tetragonal BaNi2Sn2O7 (barium nickel tin oxide) (I4/mmm)
functional: DFT-PBEsol
remark: not the ground state; doubtful: the moment doesn't fit the electron count, so bands are partly filled on this k-mesh
density of states within about 0.4 eV of the Fermi level: 0.169 states/eV per atom
spin polarisation near the Fermi level: -10.64 %
largest spin moment on one atom: 1.508 μB

tetragonal CaYSn2 intermetallic (P4/mmm), Sn-site As, 1 in every 16 substituted
functional: DFT-PBEsol
substitution energy: -0.31 eV

orthorhombic Zr2TiIr2In3 intermetallic (Amm2)
functional: MS-B86bl
density of states within about 0.2 eV of the Fermi level: 0.352 states/eV per atom

tetragonal W4Pt5Cu intermetallic (P4/mmm), (101)-oriented surface, 10.8 Å thick film
functional: optPBE-vdW
density of states within about 0.2 eV of the Fermi level: 0.749 states/eV per atom

ScHfZr6 (Amm2)
functional: DFT-r2SCAN
density of states within about 0.4 eV of the Fermi level: 0.867 states/eV per atom

cubic MgZrPtAg intermetallic (F-43m), (110)-oriented surface, 7.0 Å thick film
functional: HSE12s
remark: doubtful: it includes the strain energy of another functional's geometry
surface energy: 1.29 J/m²

triclinic Hf2ZrSn2Se10 (hafnium zirconium tin selenide) (P-1)
functional: rVV10
density of states within about 0.4 eV of the Fermi level: 0.310 states/eV per atom

tetragonal La2Pd4InGe3 (lanthanum palladium indium germanide) (P-4m2), neutral antisite Pd on the Ge sublattice (4-fold site), periodic cell with 30 atoms
functional: r2SCAN+SOC
density of states within about 0.4 eV of the Fermi level: 0.598 states/eV per atom

tetragonal Ti4FeNi intermetallic (P4/mmm), (110)-oriented surface, 8.4 Å thick film
functional: DFT-r2SCAN
mean distance to the nearest neighbour: 2.442 Å
distance between the film's outermost nuclei: 6.241 Å
shortest distance between two atoms: 2.409 Å

triclinic Mg2Zr4In9Pb intermetallic (P1), distant dopant pair
functional: optB88-vdW
density of states within about 0.4 eV of the Fermi level: 0.487 states/eV per atom

Rh3Co7 (Amm2), (110) surface, 7.8 Å film
functional: DFT-PBEsol
work function: 4.67 eV

MgLaNiAl (Cmc21), (110) surface, 11.9 Å film
functional: DFT-HSE06
density of states within about 0.2 eV of the Fermi level: 0.445 states/eV per atom

rhombohedral PbBi2S4 (lead bismuth sulfide) (R-3m), 2D sheet, 2 layers thick
functional: BEEF-vdW
electron affinity: 5.51 eV

anti-rutile Ti2N
functional: DFT-PBEsol
density of states within about 0.4 eV of the Fermi level: 0.504 states/eV per atom

rhombohedral MoB3 (molybdenum boride) (R-3m)
functional: v2-sregTM
density of states within about 0.4 eV of the Fermi level: 0.116 states/eV per atom

ZrRhAl5 (P4/mmm), Zn substituting for Al (12-fold site), 2.5% Zn
functional: MS-PBEl
density of states within about 0.4 eV of the Fermi level: 0.303 states/eV per atom

zircon-type VHoO4, (110)-oriented surface, 7.5 Å thick film
functional: DFT-PBEsol
net magnetic moment: 0.67 μB per atom

tetragonal Mg2CdZn2Te5 (magnesium cadmium zinc telluride) (I-4m2), Mg-site Cu, 1 in every 10 substituted
functional: DFT-PBEsol
substitution energy: 2.25 eV

orthorhombic Al4GaPAs4 (Imm2), (100)-oriented surface, 6.0 Å thick film
functional: DFT-HSE06
ionization potential: 5.85 eV

Hf4S7Se, neutral S vacancy (site 2 of 7) in a sheet, 36-atom cell, from the pure elements
functional: DFT-HSE06
remark: doubtful: it includes the strain energy of another functional's geometry
formation energy: 4.16 eV

monoclinic YSc2Ga3N6 (yttrium scandium gallium nitride) (C2/m), Ga-site Ge (site 1 of 2), 1 in every 9 substituted
functional: DFT-HSE06
theoretical widest gap near the Fermi level: 2.495 eV
theoretical gap between filled and empty levels: 0.000 eV

tetragonal PtCs2F4BrCl (I4mm)
functional: N12
remark: doubtful: the cell and its end members may not have kept one structure
energy of mixing from Cs2PtF4Cl2 and Cs2PtF4Br2 in the I4/mmm structure: 0.961 meV/atom

tetragonal FeCu4S4 (iron copper sulfide) (I-42m)
functional: DFT-PBEsol
density of states within about 0.4 eV of the Fermi level: 0.399 states/eV per atom
spin polarisation near the Fermi level: 42.57 %
largest spin moment on one atom: 2.883 μB

HfTiN2O (I4mm)
functional: DD-r2SCANH
theoretical widest gap near the Fermi level: 2.336 eV
theoretical gap between filled and empty levels: 2.336 eV